## N adsorbed on clean Mo(211), coverage 2.1 nm⁻², reaction N(g) → N(surface), 0.97 nm² surface cell
rev-vdW-DF2//r2SCAN+rVV10 results
remark: r2SCAN+rVV10 missed its lab check; its electronic state is in doubt; r2SCAN+rVV10's magnetism here may be an artefact
coverage-averaged reaction energy, 0 → this coverage: -6.73 eV

## N adsorbed on clean Nb(110), coverage 4.3 nm⁻², reaction 1/2 N2(g) → N(surface), 0.92 nm² surface cell
rev-vdW-DF2//r2SCAN+rVV10 results
remark: r2SCAN+rVV10 missed its lab check
coverage-averaged reaction energy, 0 → this coverage: -2.78 eV
ΔEr averaged over the coverage interval starting at 3.3 nm⁻² and ending at this coverage: -2.65 eV

## GaAs(110) surface carrying 4.4 adsorbed oxygen atoms per nm², with no adsorbates beforehand, reaction H2O(g) → O(surface) + H2(g), 1.35 nm² surface cell
HSE06//r2SCAN+rVV10 results
remark: r2SCAN+rVV10 missed its lab check on metals; a rebuilt layer, which a real surface needn't reach
coverage-averaged reaction energy, 0 → this coverage: 0.21 eV

## initially bare α-quartz SiO2(0001), closed by siloxane bridges, after replacing 0.7 O per nm² by S, reaction O(surface) + 1/2 S2(g) → S(surface) + 1/2 O2(g), 1.44 nm² cell
HSE06//r2SCAN+rVV10 results
remark: not checked against measurements
coverage-averaged reaction energy, 0 → this coverage: 3.34 eV

## H adsorbed on clean Co(0001), coverage 19.0 nm⁻², reaction H(g) → H(surface), 0.63 nm² surface cell
r2SCAN+rVV10 results
remark: this method missed its lab check
coverage-averaged reaction energy, 0 → this coverage: -2.86 eV

## initially clean hexagonal La2O3(0001) slab in which 5.8 O nm⁻² have each been replaced by 2 F, reaction O(surface) + 2 HF(g) → 2 F(surface) + H2O(g), 1.20 nm² surface cell
rev-vdW-DF2//r2SCAN+rVV10 results
remark: not checked against measurements; a rebuilt layer, which a real surface needn't reach; the slab may be too thin
coverage-averaged reaction energy, 0 → this coverage: -3.12 eV
ΔEr averaged over the coverage interval starting at 3.3 nm⁻² and ending at this coverage: -3.31 eV

## initially bare Ir(100), after adsorbing 3.4 Br per nm², reaction Br(g) → Br(surface), 1.18 nm² cell
r2SCAN+rVV10 results
remark: this method missed its lab check
coverage-averaged reaction energy, 0 → this coverage: -3.47 eV

## fluorinated anatase TiO2(001) slab with 4.7 terminal F nm⁻², in which 3.1 O nm⁻² have been exchanged, each for 2 F, reaction O(surface) + 2 HF(g) → 2 F(surface) + H2O(g), 1.28 nm² surface cell
r2SCAN+rVV10 results
remark: not checked against measurements; a rebuilt layer, which a real surface needn't reach
coverage-averaged reaction energy, 0 → this coverage: -1.53 eV
ΔEr averaged over the coverage interval starting at 2.3 nm⁻² and ending at this coverage: -1.47 eV

## initially bare monoclinic WO3 (001) surface after exchanging 1.8 O nm⁻² for 2 Br apiece, reaction O(surface) + 2 HBr(g) → 2 Br(surface) + H2O(g), 1.08 nm² surface cell
rev-vdW-DF2//r2SCAN+rVV10 results
remark: not checked against measurements
coverage-averaged reaction energy, 0 → this coverage: -0.62 eV
ΔEr averaged over the coverage interval starting at 0.9 nm⁻² and ending at this coverage: -0.84 eV

## hydroxylated tetragonal SrTiO3(001) (SrO termination, reconstructed) with Sr-Sr bridging OH and lattice OH, after replacing 3.3 OH per nm² with F, reaction OH(surface) + HF(g) → F(surface) + H2O(g), 1.21 nm² surface cell
(RPA+rSE)@PBEsol//r2SCAN+rVV10 results
remark: not checked against measurements; rSE may overbind here
coverage-averaged reaction energy, 0 → this coverage: -0.80 eV

## 4H polytype SiC(11-20), adsorbed I coverage 7.5 nm⁻² on the initially clean surface, reaction I(g) → I(surface), 1.07 nm² surface cell
r2SCAN+rVV10 results
remark: this method missed its lab check on metals
coverage-averaged reaction energy, 0 → this coverage: -2.23 eV

## Br adsorbed on clean Rh(100), coverage 3.5 nm⁻², reaction 1/2 Br2(g) → Br(surface), 1.15 nm² surface cell
r2SCAN+rVV10 results
remark: this method missed its lab check; its electronic state is in doubt
coverage-averaged reaction energy, 0 → this coverage: -2.77 eV
ΔEr averaged over the coverage interval starting at 0.9 nm⁻² and ending at this coverage: -2.75 eV

## O adsorbed on clean Ag(100), coverage 12.0 nm⁻², reaction 1/2 O2(g) → O(surface), 1.33 nm² surface cell
rev-vdW-DF2//r2SCAN+rVV10 results
remark: r2SCAN+rVV10 missed its lab check; a rebuilt layer, which a real surface needn't reach
coverage-averaged reaction energy, 0 → this coverage: -0.46 eV
ΔEr averaged over the coverage interval starting at 9.0 nm⁻² and ending at this coverage: -0.10 eV

## bixbyite Y2O3(111), initially bare, in which S has replaced 1.5 O nm⁻², reaction O(surface) + H2S(g) → S(surface) + H2O(g), 1.94 nm² surface cell
(RPA+rSE)@PBEsol//r2SCAN+rVV10 results
remark: not checked against measurements; rSE may overbind here
coverage-averaged reaction energy, 0 → this coverage: 0.00 eV

## (10-10) surface of GaN, capped with one NH2 per top-layer Ga and one H per top-layer N, in which 6.1 NH2 per nm² have been replaced by F, reaction NH2(surface) + 1/2 F2(g) → F(surface) + 1/2 N2(g) + H2(g), 0.99 nm² surface cell
rev-vdW-DF2//r2SCAN+rVV10 results
remark: not checked against measurements
coverage-averaged reaction energy, 0 → this coverage: -2.53 eV

## N adsorbed on clean Ru(10-10), coverage 1.1 nm⁻², reaction 1/2 N2(g) → N(surface), 0.92 nm² surface cell
RPBE//r2SCAN+rVV10 results
remark: r2SCAN+rVV10 missed its lab check; r2SCAN+rVV10's magnetism here may be an artefact
coverage-averaged reaction energy, 0 → this coverage: -0.29 eV

## initially bare CoSi2(111), ending in a Si-Co-Si trilayer, after adsorbing 12.8 Cl per nm², reaction HCl(g) → Cl(surface) + 1/2 H2(g), 1.10 nm² cell
rev-vdW-DF2//r2SCAN+rVV10 results
remark: not checked against measurements; a rebuilt layer, which a real surface needn't reach
coverage-averaged reaction energy, 0 → this coverage: -0.84 eV

## bromine-modified amorphous Al2O3 (bare starting surface, 5.4 substitutions/nm², each replacing one O with 2 Br), reaction O(surface) + Br2(g) → 2 Br(surface) + 1/2 O2(g), 1.11 nm² surface cell
rev-vdW-DF2//r2SCAN+rVV10 results
remark: not checked against measurements; a rebuilt layer, which a real surface needn't reach; one patch of a glass that a learned potential made; the slab may be too thin
coverage-averaged reaction energy, 0 → this coverage: 0.89 eV

## rearranged bare β-Si3N4(0001) after chlorine adsorption to a coverage of 2.7 nm⁻², reaction HCl(g) → Cl(surface) + 1/2 H2(g), 1.50 nm² surface cell
RPBE//r2SCAN+rVV10 results
remark: not checked against measurements; a rebuilt layer, which a real surface needn't reach; its edge-sharing tetrahedra may be unusually reactive
coverage-averaged reaction energy, 0 → this coverage: -0.79 eV

## Ge(111), each top Ge atom capped by one Cl, after adsorption of 1.6 Cl nm⁻², reaction HCl(g) → Cl(surface) + 1/2 H2(g), 1.25 nm² surface cell
r2SCAN+rVV10 results
remark: this method missed its lab check on metals; a rebuilt layer, which a real surface needn't reach
coverage-averaged reaction energy, 0 → this coverage: 0.38 eV

## initially bare ZrN(100), after adsorbing 28.6 H per nm², reaction 1/2 H2(g) → H(surface), 0.84 nm² cell
rev-vdW-DF2//r2SCAN+rVV10 results
remark: not checked against measurements; a rebuilt layer, which a real surface needn't reach
coverage-averaged reaction energy, 0 → this coverage: -0.02 eV
ΔEr averaged over the coverage interval starting at 19.1 nm⁻² and ending at this coverage: -0.02 eV

## hydroxylated monoclinic ZrO2(001), with 7.5 bridging OH per nm², after replacing 3.7 OH per nm² by Cl, reaction OH(surface) + HCl(g) → Cl(surface) + H2O(g), 1.07 nm² surface cell
rev-vdW-DF2//r2SCAN+rVV10 results
remark: not checked against measurements
coverage-averaged reaction energy, 0 → this coverage: -0.01 eV
ΔEr averaged over the coverage interval starting at 1.9 nm⁻² and ending at this coverage: -0.02 eV

## Cl adsorbed on clean Pd(100), coverage 6.6 nm⁻², reaction 1/2 Cl2(g) → Cl(surface), 1.21 nm² surface cell
rev-vdW-DF2//r2SCAN+rVV10 results
remark: r2SCAN+rVV10 missed its lab check; its electronic state is in doubt; r2SCAN+rVV10's magnetism here may be an artefact
coverage-averaged reaction energy, 0 → this coverage: -1.75 eV
ΔEr averaged over the coverage interval starting at 3.3 nm⁻² and ending at this coverage: -1.45 eV

## initially bare Si(111), with adatoms and rest atoms (2×2), after adsorbing 2.6 I per nm², reaction 1/2 I2(g) → I(surface), 1.53 nm² cell
HSE06//r2SCAN+rVV10 results
remark: r2SCAN+rVV10 missed its lab check on metals; a rebuilt layer, which a real surface needn't reach
coverage-averaged reaction energy, 0 → this coverage: -1.93 eV
ΔEr averaged over the coverage interval starting at 1.3 nm⁻² and ending at this coverage: -1.91 eV

## initially bare rutile GeO2(110), after replacing 0.9 O per nm² by S, reaction O(surface) + 1/2 S2(g) → S(surface) + 1/2 O2(g), 1.07 nm² surface cell
r2SCAN+rVV10 results
remark: not checked against measurements; sensitive to the slab's thickness
coverage-averaged reaction energy, 0 → this coverage: 1.65 eV

## initially bare cubic TaN(100), after adsorbing 15.6 H per nm², reaction 1/2 H2(g) → H(surface), 0.77 nm² cell
RPBE//r2SCAN+rVV10 results
remark: not checked against measurements; a rebuilt layer, which a real surface needn't reach; r2SCAN+rVV10's magnetism here may be an artefact; the slab may be too thin; the starting surface has a lower form
coverage-averaged reaction energy, 0 → this coverage: -0.30 eV
ΔEr averaged over the coverage interval starting at 10.4 nm⁻² and ending at this coverage: -0.43 eV

## initially bare Al(100), after adsorbing 9.4 S per nm², reaction H2S(g) → S(surface) + H2(g), 1.27 nm² cell
rev-vdW-DF2//r2SCAN+rVV10 results
remark: r2SCAN+rVV10 missed its lab check; a rebuilt layer, which a real surface needn't reach
coverage-averaged reaction energy, 0 → this coverage: -1.76 eV

## previously adsorbate-free (111) face of bixbyite-structure In2O3 carrying 6.8 hydrogen adatoms per square nanometer, reaction 1/2 H2(g) → H(surface), 1.78 nm² surface cell
HSE06//r2SCAN+rVV10 results
remark: not checked against measurements; a rebuilt layer, which a real surface needn't reach; electrons probably enter the slab's conduction band, so it's sensitive to the cell and method
coverage-averaged reaction energy, 0 → this coverage: -0.40 eV
ΔEr averaged over the coverage interval starting at 4.5 nm⁻² and ending at this coverage: -0.47 eV

## initially bare Au(111), after adsorbing 27.5 F per nm², reaction 1/2 F2(g) → F(surface), 0.87 nm² cell
rev-vdW-DF2//r2SCAN+rVV10 results
remark: r2SCAN+rVV10 missed its lab check; a rebuilt layer, which a real surface needn't reach
coverage-averaged reaction energy, 0 → this coverage: -1.51 eV
ΔEr averaged over the coverage interval starting at 20.6 nm⁻² and ending at this coverage: -1.46 eV

## rearranged bare C54-TiSi2(001) carrying 3.8 adsorbed O per nm², reaction H2O(g) → O(surface) + H2(g), 1.57 nm² surface cell
RPBE//r2SCAN+rVV10 results
remark: not checked against measurements; a rebuilt layer, which a real surface needn't reach
coverage-averaged reaction energy, 0 → this coverage: -1.17 eV

## MgO(111) pre-hydroxylated to 13.1 bridging OH/nm², with 3.3 OH/nm² subsequently displaced by Br, reaction OH(surface) + HBr(g) → Br(surface) + H2O(g), 0.92 nm² surface cell
RPBE//r2SCAN+rVV10 results
remark: not checked against measurements
coverage-averaged reaction energy, 0 → this coverage: 0.04 eV
ΔEr averaged over the coverage interval starting at 1.1 nm⁻² and ending at this coverage: 0.21 eV

## diamond(111), with one H on each top C atom, after replacing 4.6 H per nm² by Cl, reaction H(surface) + HCl(g) → Cl(surface) + H2(g), 0.88 nm² surface cell
rev-vdW-DF2//r2SCAN+rVV10 results
remark: r2SCAN+rVV10 missed its lab check on metals
coverage-averaged reaction energy, 0 → this coverage: 0.58 eV
ΔEr averaged over the coverage interval starting at 1.1 nm⁻² and ending at this coverage: 0.59 eV